Computed values

Q: What does r2SCAN ΔSCF on r2SCAN+rVV10 geometries give for a C atom (in a molecule with no bond to the surface; bonded to 3 H and Si; one of 3 alike) of intact adsorbed SiMe3(OMe) on SiO2 (amorphous, 4.1 surface OH per nm²) (coverage 0.69 per nm²) (remark: its lab check passed, but had no case like this; one small patch, and a learned potential made the glass; the surface is metastable, as it has a lower form)?
A: The BE(C 1s) relative to E_vac of the surface prior to adsorption (single-line experimental calibration) is 289.41 eV.